Simulation summary

According to DFT (r2SCAN), the (010) surface of SnHf₂Sc (Cmcm, no. 63) has a surface energy γ of 0.84 J/m^2.
At the DFT (r2SCAN) level, the (212) surface of Pd₁₃Ge₂ (P1̄, no. 2) shows a surface energy γ of 1.38 J/m^2.
At the DFT (r2SCAN) level, the (11-20) surface of Sr3Nb2O8 (R-3m) shows a surface energy γ of 0.74 J/m^2.
At the DFT (r2SCAN) level, the (101) surface of LiGe₃SbTe₅ (Cm, no. 8) shows a surface energy γ of 0.25 J/m^2.
At the DFT (r2SCAN) level, the (0001) surface of Y3Cu2Ga (P-3m1) shows a surface energy γ of 1.18 J/m^2.
At the r2SCAN+rVV10 level, the (101̄) surface of Al₂SrO₄ (C2, no. 5) shows a surface energy γ of 1.70 J/m^2.
At the DFT (r2SCAN) level, the (101̄3) surface of NiY₂P₂ (P6₃/mmc, no. 194) (treated as non-magnetic) shows a surface energy γ of 1.40 J/m^2.
At the DFT (r2SCAN) level, the (101) surface of orthorhombic ScLaO₃ (Pnma, no. 62) shows a surface energy γ of 1.42 J/m^2.
According to DFT (r2SCAN), the (010) surface of CsAlTiO4 (Imm2) has a surface energy γ of 0.69 J/m^2.
According to r2SCAN+rVV10, the (103) surface of Y₃Se₂S (Immm, no. 71) has a surface energy γ of 0.71 J/m^2.
According to r2SCAN+rVV10, the (110) surface of RbReO4 (I41/a) has a surface energy γ of 0.33 J/m^2.
At the DFT (r2SCAN) level, the (011̄2) surface of MoV₃O₆ (R3, no. 146) shows a surface energy γ of 1.41 J/m^2.
At the r2SCAN+rVV10 level, the (20-1) surface of In3AsS3 (Cm) (remark: may be polar) shows a surface energy γ of 0.60 J/m^2.
According to DFT (r2SCAN), the (010) surface of TiPb₄O₆ (Cc, no. 9) has a surface energy γ of 0.36 J/m^2.
According to DFT (r2SCAN), the (100) surface of PbLi₃KO₄ (P1̄, no. 2) has a surface energy γ of 0.56 J/m^2.
According to DFT (r2SCAN), the (211) surface of Fe₁₃Mn₃ (Amm2, no. 38) has a surface energy γ of 2.40 J/m^2.
At the DFT (r2SCAN) level, the (10-12) surface of YRu2O6 (P-31m) shows a surface energy γ of 1.31 J/m^2.
According to DFT (r2SCAN), the (112) surface of Sn₂InAgBa (I4mm, no. 107) has a surface energy γ of 0.51 J/m^2.
At the DFT (r2SCAN) level, the (111̄) surface of RuYCaSrO₆ (Pc, no. 7) shows a surface energy γ of 1.21 J/m^2.
At the DFT (r2SCAN) level, the (012̄) surface of Co₃Ca₄C₅ (P1̄, no. 2) shows a surface energy γ of 1.17 J/m^2.
At the DFT (r2SCAN) level, the (213̄0) surface of AuCs₃O (P6₃/mmc, no. 194) (remark: perhaps lowered by a distortion) shows a surface energy γ of 0.13 J/m^2.
At the r2SCAN+rVV10 level, the (112) surface of GaZnAgSe₃ (Cm, no. 8) shows a surface energy γ of 0.50 J/m^2.
At the r2SCAN+rVV10 level, the (11-2) surface of Ag2TeS3 (Cc) shows a surface energy γ of 0.44 J/m^2.
At the DFT (r2SCAN) level, the (001) surface of NaCa2OsO6 (P21) shows a surface energy γ of 0.78 J/m^2.
At the DFT (r2SCAN) level, the (201̄) surface of InMg₈ (C2/m, no. 12) shows a surface energy γ of 0.62 J/m^2.
According to DFT (r2SCAN), the (111) surface of Ho4GeSi3 (Pmm2) has a surface energy γ of 1.18 J/m^2.
At the DFT (r2SCAN) level, the (415̄0) surface of MoV₆ (R3̄, no. 148) shows a surface energy γ of 2.93 J/m^2.
At the r2SCAN+rVV10 level, the (100) surface of W₄ZrO₁₂ (I4/mmm, no. 139) shows a surface energy γ of 1.22 J/m^2.
At the r2SCAN+rVV10 level, the (110) surface of AuY₅Te₄ (I4/m, no. 87) shows a surface energy γ of 0.75 J/m^2.
At the DFT (r2SCAN) level, the (202̄1) surface of Sn₂InFe₃ (P6/mmm, no. 191) shows a surface energy γ of 1.16 J/m^2.
According to r2SCAN+rVV10, the (101̄) surface of LuCs₃I₆ (C2, no. 5) has a surface energy γ of 0.18 J/m^2.
At the DFT (r2SCAN) level, the (001) surface of CaGeSe₂ (Pm, no. 6) (remark: may be polar) shows a surface energy γ of 0.46 J/m^2.